DFT results

Compound & Method & Result \\
\hline
substitutional Hf on the Se site in freestanding 2H-MoSe2 monolayer & dielectric-dependent range-separated hybrid r2SCAN & lowest-energy charge state for a mid-gap Fermi level 0.00 e; stable charge state, max. 1 e; smallest stable q (signed) 0.00 e \\
single Ni adatom on 2% biaxially tensile-strained freestanding monolayer 2H-MoS2 & r2SCAN+rVV10 & lowest-energy charge state for a mid-gap Fermi level 0.00 e \\